Computed values

orthorhombic YTaN<sub>2</sub>O (space group Ima2) was studied in GGA-PBEsol, where its speed of sound (shear waves, polycrystal) equals 3.550 km s⁻¹ and its Debye temperature from elastic constants equals 512.0 K.
Within PET-OMat-S (machine-learned potential), TaNbN2 (space group Amm2) is found to have a speed of sound (shear waves, polycrystal) of 3.928 km s⁻¹ and a Debye temperature from elastic constants of 588.5 K.
tetragonal Cs<sub>2</sub>KMoBrF<sub>5</sub> (space group I4mm) was studied in HSEsol, where its speed of sound (shear waves, polycrystal) equals 1.444 km s⁻¹ and its Debye temperature from elastic constants equals 168.5 K.
Within GGA-PBEsol, monoclinic SnGe<sub>2</sub>SiO<sub>8</sub> (space group P2/m) is found to have a speed of sound (shear waves, polycrystal) of 4.618 km s⁻¹ and a Debye temperature from elastic constants of 717.8 K.
Within PET-OMAD-S (machine-learned potential), orthorhombic Y<sub>2</sub>Si<sub>3</sub>Ge (space group C222<sub>1</sub>) is found to have a speed of sound (shear waves, polycrystal) of 2.311 km s⁻¹ and a Debye temperature from elastic constants of 288.6 K.
Within MACE-MPA-0 (machine-learned potential), triclinic Rb<sub>3</sub>Cr<sub>3</sub>Se<sub>2</sub>S<sub>4</sub> (space group P1) is found to have a speed of sound (shear waves, polycrystal) of 2.580 km s⁻¹ and a Debye temperature from elastic constants of 300.1 K.
Cs2FeF5 (space group P4/mmm) was studied in HISS, where its speed of sound (shear waves, polycrystal) equals 1.831 km s⁻¹ and its Debye temperature from elastic constants equals 216.0 K.
tetragonal YScS<sub>2</sub> (space group P4/mmm) was studied in PET-OMAD-S (machine-learned potential), where its speed of sound (shear waves, polycrystal) equals 3.263 km s⁻¹ and its Debye temperature from elastic constants equals 407.5 K.
orthorhombic La<sub>3</sub>Y<sub>3</sub>MgIn<sub>2</sub>Al<sub>3</sub> (space group Imm2) was studied in PET-OMat-S (machine-learned potential), where its speed of sound (shear waves, polycrystal) equals 2.286 km s⁻¹ and its Debye temperature from elastic constants equals 252.1 K.
Within GGA-PBEsol, trigonal EuLaPd<sub>2</sub>Sb<sub>2</sub> (space group P-3m1) is found to have a speed of sound (shear waves, polycrystal) of 1.849 km s⁻¹ and a Debye temperature from elastic constants of 212.9 K.
Within MACE-MPA-0 (machine-learned potential), triclinic Li<sub>2</sub>AcAlTeSe<sub>2</sub>S (space group P1) is found to have a speed of sound (shear waves, polycrystal) of 1.967 km s⁻¹ and a Debye temperature from elastic constants of 223.9 K.
Within MACE-MPA-0 (machine-learned potential), triclinic LaGd<sub>2</sub>Al<sub>3</sub>Te<sub>6</sub> (space group P1) is found to have a speed of sound (shear waves, polycrystal) of 2.084 km s⁻¹ and a Debye temperature from elastic constants of 226.1 K.
orthorhombic Sc<sub>5</sub>Ga<sub>3</sub>N<sub>8</sub> (space group Immm) was studied in GGA-PBEsol, where its speed of sound (shear waves, polycrystal) equals 5.137 km s⁻¹ and its Debye temperature from elastic constants equals 770.6 K.
orthorhombic Ba<sub>3</sub>SSe<sub>2</sub> (space group Immm) was studied in GGA-PBEsol, where its speed of sound (shear waves, polycrystal) equals 2.201 km s⁻¹ and its Debye temperature from elastic constants equals 225.0 K.
Within HSE, GaB2P3 (space group P3m1) is found to have a speed of sound (shear waves, polycrystal) of 5.473 km s⁻¹ and a Debye temperature from elastic constants of 739.9 K.
orthorhombic CaAuAgSiGe (space group C222<sub>1</sub>) was studied in PET-MAD-S 1.6 (machine-learned potential), where its speed of sound (shear waves, polycrystal) equals 2.135 km s⁻¹ and its Debye temperature from elastic constants equals 264.1 K.
triclinic HfTi<sub>3</sub>Se<sub>8</sub> (space group P1) was studied in SevenNet-0+D3(BJ) (machine-learned potential) (remark: doubtful: it relaxed to a cell whose proportions differ from the given one's by over 8%), where its speed of sound (shear waves, polycrystal) equals 1.851 km s⁻¹ and its Debye temperature from elastic constants equals 226.7 K.
orthorhombic NbRuPtCu (space group Pmmm) was studied in GGA-PBEsol, where its speed of sound (shear waves, polycrystal) equals 2.917 km s⁻¹ and its Debye temperature from elastic constants equals 401.4 K.
Within Stillinger-Weber (force field), orthorhombic ZnHgS<sub>2</sub> (space group Pmn2<sub>1</sub>) is found to have a speed of sound (shear waves, polycrystal) of 2.068 km s⁻¹ and a Debye temperature from elastic constants of 238.5 K.
InGaAl3P5 (space group R3m) was studied in GGA-PBEsol, where its speed of sound (shear waves, polycrystal) equals 3.644 km s⁻¹ and its Debye temperature from elastic constants equals 435.6 K.
orthorhombic Ca<sub>2</sub>SiGeO<sub>6</sub> (space group Pmc2<sub>1</sub>) was studied in r²SCAN, where its speed of sound (shear waves, polycrystal) equals 3.441 km s⁻¹ and its Debye temperature from elastic constants equals 486.4 K.
Within PBEsol+SOC, monoclinic CsSnH (space group P2<sub>1</sub>/m) is found to have a speed of sound (shear waves, polycrystal) of 1.163 km s⁻¹ and a Debye temperature from elastic constants of 121.3 K.
tetragonal Ti<sub>4</sub>Co<sub>2</sub>Al<sub>3</sub>Ga<sub>3</sub> (space group I4/mmm) was studied in PET-OMat-S (machine-learned potential), where its speed of sound (shear waves, polycrystal) equals 3.586 km s⁻¹ and its Debye temperature from elastic constants equals 485.5 K.
Within GGA-PBEsol, orthorhombic NiAl (space group Pmmn) is found to have a speed of sound (shear waves, polycrystal) of 3.421 km s⁻¹ and a Debye temperature from elastic constants of 499.6 K.